Ti₃Ir₂NiZn₃ in P6̄2m, at the lattice parameters of Ti₃Ir₂NiAl₃; r2SCAN+rVV10 (remark: doubtful: the average over energy may be far from the value at the Fermi level itself, and can even change the other way); electronic density of states near the Fermi level (within about 0.2 eV) 0.690 states/eV per atom
thortveitite-type indium disilicate, ε_[001] = +1%, uniaxial; SOGGA; strain energy per atom 0.485 meV atom⁻¹; longitudinal stress in uniaxial tension (+) or compression (−) 1.446 GPa
Sc₄PdNi₂Cu in R3̄m, ε_biax = +1% in the (101̄0) plane, all other strains zero; r²SCAN; electronic density of states near the Fermi level (within about 0.2 eV) 0.631 states/eV per atom; strain energy per atom 2.641 meV atom⁻¹; direction-averaged in-plane stress σip (positive for tension) 2.435 GPa
VCr₂ in Fd3̄m; WC; wavenumber of the lowest-lying optical phonon at the Brillouin zone centre (negative if imaginary) 207.6 cm-1